| formula | symmetry | case | theory | remark | density of states within about 0.2 eV of the Fermi energy [states/eV per atom] |
|---|---|---|---|---|---|
| Ga₃Ag₃TaY | P4̄m2, tetragonal | +0.5% biaxial strain in the (110) plane | DFT (PBE) | doubtful | 0.498 |
| RuSr₂O₂S₂ | Imm2, orthorhombic | +1.5% uniaxial strain along [001] | DFT (r2SCAN) | - | 0.413 |